Simulation summary

hexagonal Rb₂Na [P6₃/mmc], (112̄3) surface plane | r2SCAN+rVV10 | electron work function: 2.01 eV
monoclinic Na₂BiCu₄O₈ [P2/c] | r2SCAN meta-GGA | energy by which FM order is favored over the best competing order: -24.1 meV per magnetic atom
rhombohedral Ir₅Ge₃ [R3̄m] | r2SCAN meta-GGA | enthalpy of formation: -0.13 eV atom⁻¹
rhombohedral Nb₄Au₂TlCN [R3m] | r2SCAN meta-GGA | volume: 15.8 Å³/atom
monoclinic Y(O₂)(OH)·3H₂O [P2₁/m] | r2SCAN+rVV10 | volume: 8.9 Å³/atom
wadsleyite (Mg₂SiO₄) | r2SCAN+U, scaled to measurement | E_em(Mn²⁺) from r²SCAN+U: 1.59 eV
Mo2N3 [Cm], (021) surface | r2SCAN meta-GGA | surface energy: 2.17 J m-2
tetragonal BaSr₂BiBr₃ [P4/mmm] | HSE06 hybrid DFT | enthalpy of formation: -1.90 eV atom⁻¹
hexagonal Zr₅Ge₃O [P6₃/mcm] | GGA-PBEsol | modulus of elasticity in shear: 96 GPa | modulus of elasticity: 239 GPa
cubic SnO [P2₁3] | HSE06 hybrid DFT | computed smallest direct band-gap energy E_g,dir: 2.90 eV [experiment: SnO (P4/nmm): smallest direct gap = 2.27 eV]
BeSiAsP [Cc] | r2SCAN meta-GGA | D_calc: 3.34 g/cm³ | energy relative to the most stable decomposition products: 4 meV atom⁻¹ | cohesive energy of the solid: 4.05 eV atom⁻¹
hexagonal Zr₃Mo₂Ga₃B [P6₃/mcm], (213̄0) surface plane | GGA-PBEsol | surface energy: 2.18 J m-2
triclinic SrMo₂(PO₄)₃ [P1̄] | r2SCAN+U | total magnetic moment per atom: 0.00 μB/atom
rhombohedral ErAl₃Ge₃ [R3̄], (112̄3) surface plane | r2SCAN meta-GGA | electron work function: 3.93 eV
monoclinic ZnV₇O₁₇ [C2/m] | r2SCAN+U | enthalpy of formation: -2.31 eV atom⁻¹
monoclinic Gd₄O₃(O₂)₃ [Cm] | HSE06 hybrid DFT | computed VBM–CBM gap: 4.64 eV
orthorhombic Ba₂MgTe₃ [Pnma] | r2SCAN+rVV10 | total magnetic moment per atom: 0.00 μB/atom
tetragonal KBaNb₄WO₉ [P4mm] | r2SCAN meta-GGA | D_calc: 7.02 g/cm³ | cohesive energy of the solid: 6.46 eV atom⁻¹ | total DOS at the Fermi energy: 0.141 per eV per atom
orthorhombic YReB₄ [Pbam] | r2SCAN meta-GGA | modulus of elasticity in shear: 204 GPa | modulus of elasticity: 475 GPa
monoclinic Rb₇Ce₄GdS₁₂ [P2/m], (131) surface plane | r2SCAN meta-GGA | surface energy: 0.33 J m-2
hexagonal Ca₅V₃O₁₂(OH) [P6₃], NM calculation | r2SCAN+U | computed VBM–CBM gap: 4.31 eV
rhombohedral NaCu₃S₂ [R32], NM calculation | r2SCAN+rVV10 | enthalpy of formation: -0.49 eV atom⁻¹
TlNdS2 [R-3m] | HSE06 hybrid DFT (remark: 4f levels left out) | computed VBM–CBM gap: 2.16 eV
monoclinic NaSc₇Ta₄WC₉F₆ [Cm] | r2SCAN meta-GGA | degree of elongation of the equilibrium particle shape: 1.24 | flatness of the equilibrium crystal shape: 4.82 | area fraction of the dominant facet family in the Wulff shape: 69 % | average surface energy of the equilibrium crystal shape: 0.62 J m-2 | E_form (5 nm NP): -1.673 eV atom⁻¹ | ECS sphericity: 0.56